DFT results

clean (0001) facet of Ru, MoO2Cl2 adsorbed on a full inhibitor layer of acetic acid (bound by AcOH → C2H3O2* + ½ H2; 7.6 per nm²), less one molecule per cell,, 1.57 nm² cell
functional: optB88-vdW//r2SCAN+rVV10
remark: not checked against measurements; the adsorbed precursor is ionized, so this holds only at about one per cell
energy of molecular adsorption, with negative values meaning bound: -0.77 eV

neutral H atom interacting with a neutral Lu atom in vacuum, lowest electronic state found, head-on collision, by centre-of-mass energy
functional: scalar-relativistic LDA
remark: not checked against measurements
minimum internuclear distance at a collision energy of 1000 eV: 0.2206 Å
minimum internuclear distance at a collision energy of 3000 eV: 0.1266 Å

dissociation of adsorbed MoCl₄ into adsorbed MoCl₃ and Cl on NH-precovered Mo(110) (10.7 NH per nm²), 1.12 nm² cell
functional: r2SCAN+rVV10//rev-vdW-DF2
remark: the same calculation in rev-vdW-DF2 missed its lab check on clean surfaces' barriers
saddle-point energy with respect to the gaseous reactant: -3.08 eV
ΔETS relative to the clean surface (gas-phase reference for both): 2.65 eV

clean NiSi(010) slab (Miller indices referred to the Pnma cell with b shortest), surface Ni atom (bonded to 4 Si, and to Cl of the adsorbate; 0.2 Å above the adsorbate-free surface's top heavy atom) beside reacted SiH2Cl2 (split into ClH2Si (on Ni and Si) and Cl (on Si)), coverage 0.89 per nm²
functional: PBEsol ΔSCF on r2SCAN+rVV10 geometries
remark: its lab check passed, but had no case like this; the thin slab distorts; the surface is metastable, as it has a lower form; other products may be lower
Ni 2p3/2 relative binding energy (substrate line set to zero): -0.89 eV

amorphous InGaZnO_x (In/Ga/Zn molar ratio 1/3/6), O atom (bonded to 2 Ga and 1 Zn at 1.84 to 1.92 Å), defect-free, quenched sample 4
functional: LAK on r2SCAN geometries
remark: such values missed their lab check; a learned potential made the glass; the sign means little, as η is near 1
¹⁷O quadrupolar coupling constant C_Q: -4.20 MHz

a C dangling bond (backed by three Si) near the interface of SiO2 on 4H-SiC(11-20), 0.9 Å into the 4H-SiC from interface 2
functional: TASK
remark: one site in one model; the same calculation in HSE06 failed its lab check
Et − Ev (0/-1), 4H-SiC: 1.56 eV

low-density amorphous InGaZnO₄ (5.53 g/cm³), In atom (bonded to 5 O at 2.04 to 2.30 Å), defect-free, quenched sample 1
functional: r2SCAN with semicore states
remark: such values missed their lab check, which had only other elements; a learned potential made the glass
¹¹⁵In NMR quadrupolar coupling parameter C_Q: -305 MHz

SiH adlayer on the Ru/Si-terminated RuSi(110) surface (CsCl structure), 0.97 nm² cell
functional: rev-vdW-DF2
work function Φ at 1.0 nm⁻²: 4.89 eV
average Bader charge per adsorbate at a coverage of 1.0 nm⁻²: 0.42 e
work function Φ at 4.1 nm⁻²: 4.84 eV
average Bader charge per adsorbate at a coverage of 4.1 nm⁻²: 0.16 e
work function Φ at 8.2 nm⁻²: 4.54 eV
average Bader charge per adsorbate at a coverage of 8.2 nm⁻²: 0.19 e

antipolar orthorhombic (Pbca) HfO₂ doped with 6.25 cat.% Ca, charge-compensated by oxygen vacancies on 3.12% of the O sites, stress-free, one quasi-random Hf30Ca2O62 cell
functional: r2SCAN+rVV10
cell volume normalised by the number of cation sites: 33.24 Å³

bond scission in CH₃CH* to give CH₃* and CH* on the N-terminated ε-TaN(10-11) slab
functional: optB88-vdW//rev-vdW-DF2
remark: not checked against measurements
energy of reaction with all species adsorbed separately: -0.71 eV

dangling-bond center As2O≡In• near the interface between HfO₂ and an In-terminated InAs(001) substrate, 0.3 Å into the InAs from interface 1, the upper cation-terminated (001) face of InAs against HfO2, total charge +1, reaction: In-H + H on an anion → bare In + H2
functional: r2SCAN + transition-state theory with a kT/h prefactor
remark: one path at one site in one model; not checked against measurements
log10 of the zero-point-energy-corrected forward reaction frequency in Hz (s⁻¹) at 125 °C: 5.5
log10 of the zero-point-energy-corrected forward reaction frequency in Hz (s⁻¹) at 400 °C: 8.7

the reaction Ni(acac)2* → Ni(CH3C(O)CHC(CH2)O)(acac)* + H* on Si-terminated NiSi2(111), acac: acetylacetonate
functional: harmonic transition-state theory on rev-vdW-DF2
remark: this method missed its lab check on barriers; a lower path, on which other bonds change too, may exist; the barrier may be too low, as DFT didn't follow the whole path
log10 k_fwd (s⁻¹) at 200 °C: -0.2
log10 k_fwd (s⁻¹) at 300 °C: 1.6
log10 k_fwd (s⁻¹) at 400 °C: 2.9
log10(k_rev/s⁻¹) at 300 °C, per site at unit coverages: -6.8
log10 of the reactive sticking coefficient at 300 °C: -1.3

amorphous InGaZnO_x (In/Ga/Zn molar ratio 4/1/1), O atom (bonded to 4 In at 2.17 to 2.33 Å), defect-free, quenched sample 1
functional: r2SCAN
remark: such values missed their lab check; a learned potential made the glass
¹⁷O quadrupolar coupling constant C_Q: 2.42 MHz
electric-field-gradient (EFG) asymmetry η: 0.41

clean GaAs(001) with the β2(2×4) reconstruction, reaction 2 As (top layer) → As2(g) + a dimer vacancy (desorption of a group V dimer) at the two atoms of one dimer (bare As and bare As), the dimer is a top one, 2.55 nm² cell
functional: rev-vdW-DF2//r2SCAN+rVV10
remark: not checked against measurements; for the first to leave a perfect terrace
ΔE to the non-interacting products (reaction energy): 3.03 eV

gas-phase reaction GeH3(OEt) → GeH3 + OEt
functional: ωB97M-V//PBE0-D3(BJ)
remark: not checked against measurements
bond dissociation enthalpy at 298 K: 354.6 kJ mol⁻¹
free energy change ΔG for the reaction at 298 K, 1 bar: 303 kJ mol⁻¹
free energy change ΔG for the reaction at 500 K, 1 bar: 267 kJ mol⁻¹
free energy change ΔG for the reaction at 700 K, 1 bar: 230 kJ mol⁻¹

the gas-phase reaction HfBr4 + HF → HfFBr3 + HBr
functional: ωB97M-V//PBE0-D3(BJ)
ΔH_rxn at 298 K: -26.4 kJ mol⁻¹
free energy change ΔG for the reaction at 298 K, 1 bar: -32 kJ mol⁻¹
free energy change ΔG for the reaction at 500 K, 1 bar: -38 kJ mol⁻¹
free energy change ΔG for the reaction at 700 K, 1 bar: -43 kJ mol⁻¹